Task: estimate the hybrid DFT (HSE06) result for a Mg monovacancy paired with a Na-on-Mg substitution in MgO (charge +1, spin 2, about C2v symmetry, nucleus: Mg with 6 O at 2.00 to 2.23 Å, 4.7 Å from the atom with the most spin, mean of 2 alike) (remark: the isotropic part lacks core polarization).
Answer: isotropic ²⁵Mg hyperfine coupling a 1.47 MHz and axial ²⁵Mg hyperfine coupling b (A∥ = a + 2b) -0.21 MHz

Task: estimate the r2SCAN on HSE06 geometries result for a Mg-on-B substitution paired with a Mg-on-B substitution in c-BN (charge -1, spin 1/2, about C2v symmetry, nucleus: Mg with 4 N at 1.82 to 1.86 Å, part of the defect, 1.86 Å from the atom with the most spin, mean of 2 alike) (remark: the isotropic part lacks core polarization).
Answer: isotropic ²⁵Mg hyperfine coupling a 4.93 MHz and axial ²⁵Mg hyperfine coupling b (A∥ = a + 2b) -1.84 MHz